{"formula": "aqueous [Cd(NH2OH)(OH)(H2O)4]⁺", "case": "octahedral, singlet, ligand bound by 1 amine N, protonated at O on N; ligand, in any protonation state: hydroxylamine", "xc": "ωB97M-V/SMD//B3LYP-D4 with no outer waters", "ε_HOMO [eV]": -9.794, "ε_LUMO (orbital may be diffuse) [eV]": 0.396, "ΔE_solv (continuum model) [kJ/mol]": -387.2, "dipole moment in the center-of-mass frame [D]": 15.29}
{"formula": "aqueous [Ti(H3SiO4)(OH)3(H2O)2]", "case": "distorted octahedral, singlet, ligand bound by 1 O, protonated at O ×3; ligand, in any protonation state: silicate", "xc": "ωB97M-V/SMD//B3LYP-D4 with no outer waters", "ε_HOMO [eV]": -10.840, "ε_LUMO (orbital may be diffuse) [eV]": 0.536, "ΔE_solv (continuum model) [kJ/mol]": -170.7, "total dipole μ_tot [D]": 11.21}